DFT results

Task: estimate the MS-B86bl result for a Mn dopant on a Fe site (Mn$_{Fe}$) in tau4-FeAl$_{3}$Si$_{2}$ in No. 60 (1 out of 4).
Answer: density of states within about 0.4 eV of the Fermi energy 0.293 states/eV per atom